r2SCAN on r2SCAN+rVV10 geometries predicts that reacted F2 (split into 2 × F (on Ru)) on bare Ru(0001) (coverage 0.99 per nm²) (remark: other products may be lower) has a work function after adsorption of 5.29 eV.